[r2SCAN+SOC] silver gold fluoride AgAuF₆ [#148], hole transport (remark: The undoped crystal's own electrons and holes change the coefficient by 10 μV/K or more up to 10¹⁸ per cm³ at 600 K and up to 10¹⁹ at 900 K, and the second set's often at heavier doping and lower temperature too. Those values hang on the gap, and on giving electrons and holes the same relaxation time. r2SCAN usually makes a gap too narrow. HSE06 gives these bands a gap of 1.39 eV): highest power factor over relaxation time (300 K) = 68 ×10¹⁰ W/(m K² s), highest power factor over relaxation time (600 K) = 110 ×10¹⁰ W/(m K² s), highest power factor over relaxation time (900 K) = 120 ×10¹⁰ W/(m K² s)
[r2SCAN+SOC] orthorhombic ZnGeN₂, hole transport: highest power factor over relaxation time (with a coefficient of at least 100 microvolt per K, 300 K) = 12 ×10¹⁰ W/(m K² s)